{"compound": "CdMgGa2In2O8", "space_group": "Pm", "method": "GGA-PBEsol", "E_f [eV/atom]": -1.84}